First-principles data

1. Ti2Ir4Ni2B (I4/mmm): GGA-PBEsol formation energy from the elements -0.63 eV/atom
2. Ba$_5$Ga$_5$Sn (P-6m2, hexagonal): GGA-PBEsol formation energy from the elements -0.53 eV/atom